{"formula": "a-InGaZnO₄ model prepared by cooling at 3 K/ps", "case": "O atom (neighbours Ga at 1.84 Å (which has 4 O), Zn at 1.99 Å (4 O), Zn at 2.07 Å (5 O), Zn at 2.31 Å (5 O); 2.62 Å from the defect) at interstitial H (charge 0; as H on metal; nearest metals Zn at 1.7 Å, Ga at 2.1 Å, Ga at 2.6 Å, In at 2.9 Å and In at 3.3 Å)", "xc": "LAK on r²SCAN geometries", "remark": "a learned potential made the glass; the structure isn't a minimum in HSE06; this form is never the stable one in HSE06", "¹⁷O isotropic hyperfine coupling constant [MHz]": -30.5, "oxygen-17 principal hyperfine parameter A of smallest magnitude [MHz]": -14.3, "¹⁷O hyperfine coupling A_yy (intermediate-magnitude principal value) [MHz]": -14.6, "¹⁷O hyperfine principal value (largest in magnitude) [MHz]": -62.6}
{"formula": "amorphous In-Ga-Zn-O (In:Ga:Zn = 2:3:1)", "case": "O atom (neighbours Zn at 2.00 Å (which has 4 O), In at 2.19 Å (6 O), In at 2.23 Å (4 O), In at 2.25 Å (6 O); 3.45 Å from the defect) at an O vacancy (charge +1; the missing O was bonded to 1 In, 1 Ga and 1 Zn; nearest metals In at 1.9 Å, Zn at 2.3 Å, Ga at 2.6 Å, In at 3.0 Å and In at 3.2 Å)", "xc": "HSE06 on r²SCAN geometries", "remark": "not checked against measurements; a learned potential made the glass; this form is never the stable one in HSE06", "¹⁷O isotropic hyperfine coupling constant [MHz]": -56.1, "oxygen-17 principal hyperfine parameter A of smallest magnitude [MHz]": -47.9, "¹⁷O hyperfine coupling A_yy (intermediate-magnitude principal value) [MHz]": -48.0, "¹⁷O hyperfine principal value (largest in magnitude) [MHz]": -72.3}
{"formula": "amorphous In-Ga-Zn-O (In:Ga:Zn = 2:1:1)", "case": "O atom (neighbours Ga at 2.08 Å (which has 4 O), In at 2.10 Å (5 O), In at 2.14 Å (5 O), In at 2.35 Å (6 O); 2.44 Å from the defect) at an O vacancy holding two H (charge +1; as two H on metals; the missing O was bonded to 1 In, 1 Ga and 1 Zn; nearest metals Zn at 1.7 Å, Ga at 2.0 Å, In at 2.3 Å, Ga at 2.8 Å and Zn at 3.6 Å)", "xc": "r²SCAN", "remark": "a learned potential made the glass; the structure isn't a minimum in HSE06; this form is never the stable one in HSE06", "¹⁷O isotropic hyperfine coupling constant [MHz]": -21.9, "oxygen-17 principal hyperfine parameter A of smallest magnitude [MHz]": -10.2, "¹⁷O hyperfine coupling A_yy (intermediate-magnitude principal value) [MHz]": -10.3, "¹⁷O hyperfine principal value (largest in magnitude) [MHz]": -45.0}
{"formula": "amorphous In-Ga-Zn-O (In:Ga:Zn = 1:3:6)", "case": "O atom (neighbours Ga at 1.83 Å (which has 4 O), Zn at 1.97 Å (4 O), Zn at 2.10 Å (4 O), Zn at 2.25 Å (5 O); 2.92 Å from the defect) at an O vacancy (charge +1; the missing O was bonded to 1 Ga and 3 Zn; nearest metals Zn at 1.7 Å, Zn at 1.7 Å, Zn at 2.5 Å, Ga at 2.8 Å and Zn at 3.1 Å)", "xc": "HSE06 on r²SCAN geometries", "remark": "not checked against measurements; a learned potential made the glass; this form is never the stable one in HSE06", "¹⁷O isotropic hyperfine coupling constant [MHz]": -53.7, "oxygen-17 principal hyperfine parameter A of smallest magnitude [MHz]": -47.2, "¹⁷O hyperfine coupling A_yy (intermediate-magnitude principal value) [MHz]": -47.2, "¹⁷O hyperfine principal value (largest in magnitude) [MHz]": -66.8}